DFT results

Calculations on Na3PtAu11Pb3 in P3m1 with r²SCAN yield a density of 13.66 g/cm³, an energy above competing phases of 71 meV/atom, a cohesive energy of 3.24 eV/atom and a states at Fermi level of 0.70 per eV per atom. Calculations on MoSe₂ doped to 10^20.7 cm⁻³ with niobium and grown at 1100 °C with the anion chemical potential a fraction 0.6 of the way from the anion-poor to the anion-rich limit with VASP (PBEsol with hybrid band edges) yield a log10 of the holes per cm³ of 20.70, an acceptor level of 0.147 eV, a log10 of the solubility per cm³ of 20.77 and a supersaturation of -0.0432 eV.